- Na5B6C2N4 (P-3): r2SCAN+rVV10 D_calc 1.42 g/cm3, ΔE vs. competing phases 51 meV/atom, cohesive energy 5.27 eV/atom, Fermi-level density of states 0.09 per eV per atom
- monoclinic erbium rhodium silicide ErRh3Si2 (C2/m): r2SCAN D_calc 9.41 g/cm3, Fermi-level density of states 0.416 per eV per atom
- orthorhombic Ni2NbBO6 (Pnma): r2SCAN+U D_calc 5.38 g/cm3, ΔE vs. competing phases -14 meV/atom
- hexagonal erbium niobium selenide ErNb4Se8 (P63/mmc): r2SCAN+rVV10 D_calc 6.69 g/cm3, ΔE vs. competing phases 10 meV/atom, Fermi-level density of states 0.07 per eV per atom
- rhombohedral strontium calcium nitride SrCaN (R-3m): vdW-DF-cx D_calc 3.05 g/cm3, ΔE vs. competing phases 17 meV/atom, Fermi-level density of states 0.31 per eV per atom
- tetragonal strontium ruthenium antimonide Sr8Ru15Sb16 (P-4m2): SCAN D_calc 7.82 g/cm3, Fermi-level density of states 0.36 per eV per atom
- Y2Th3Sn3 (P63/mcm): r2SCAN D_calc 8.53 g/cm3, ΔE vs. competing phases 35 meV/atom, cohesive energy 5.13 eV/atom, Fermi-level density of states 0.71 per eV per atom
- LaInPb5 (Cm): r2SCAN D_calc 10.12 g/cm3, ΔE vs. competing phases 79 meV/atom, cohesive energy 3.16 eV/atom, Fermi-level density of states 0.43 per eV per atom